Simulation summary

- monoclinic zirconium(IV) oxide, germanium incorporated on the zirconium sublattice paired with silicon incorporated on the zirconium sublattice, charge +1, spin 1/2, about C1 symmetry, nucleus: Zr with 7 O at 2.04 to 2.29 Å, 2.19 Å from the atom with the most spin: PBEsol on HSE06 geometries (remark: the isotropic part is numerically unsure by about 3 MHz; the isotropic part lacks core polarization) isotropic hyperfine parameter a for zirconium-91 5.19 MHz